Crystal	Space group	System	Theory	Energy of substitution [eV]
stannite Cu2HgGeS4	I-42m	Pd substituting for Hg, 1 in 4	r2SCAN+rVV10	0.34